DFT results

Crystal & Space group & Theory & Result \\
\hline
Np3Tl4NaS8 & R-3m & r2SCAN+rVV10 & states at Fermi level with spin-orbit coupling 0.36 per eV per atom \\
Al2NiHf & Cmcm & DFT (r2SCAN) & states at Fermi level with spin-orbit coupling 0.34 per eV per atom; cohesive energy with spin-orbit coupling 5.07 eV/atom \\